Al₄As₄SeZn in R3m (T/K = 300) was studied in DFT-r2SCAN, where its phonon thermal conductivity equals 24 W/(m K), its kL (no isotope scattering) equals 24 W/(m K), its κ_lat (grain size 100 nm) equals 10 W/(m K), its phonon thermal diffusivity equals 15 mm²/s, its constant-volume heat capacity equals 1.62 MJ/(m³ K) and its heat-capacity-weighted mean anharmonic linewidth relative to frequency (%) equals 0.53.